First-principles data

Compound, Space group, System, Method, E(compound) − E(competing-phase mixture) in PBEsol [meV/atom]
ScP₂, #14, compare: mixture, PBEsol against the same mixture, 5
YWO4Br, P-1, compare: mixture, PBEsol against the same mixture, -8
solid hydrogen peroxide (H₂O₂), #92, compare: mixture, PBEsol against the same mixture, 240
La2CBr2, P-3m1, compare: mixture, PBEsol against the same mixture, 180
Be₂Pt, #70, compare: mixture, PBEsol against the same mixture, -28
Hf7Sn3O20, Pc, compare: mixture, PBEsol against the same mixture, 34
B2 CuSc, #221, compare: mixture, PBEsol against the same mixture, -34
MnPO3F, P63mc, compare: mixture, PBEsol against the same mixture, 11
MoRb₂Se₄, #62, compare: mixture, PBEsol against the same mixture, 49
InMgSc, #156, compare: mixture, PBEsol against the same mixture, 38
FeTaAs, #62, compare: mixture, PBEsol against the same mixture, -75
Ta8HgSe, P4mm, compare: mixture, PBEsol against the same mixture, 70
Li2Mg5Ni3O10, P-1, compare: mixture, PBEsol against the same mixture, 28
PH₅F₂, #113, compare: mixture, PBEsol against the same mixture, -1
tetragonal SnZnNa₂S₄, -, compare: mixture, PBEsol against the same mixture, 42
NbHf₂InO₈, #1, compare: mixture, PBEsol against the same mixture, 30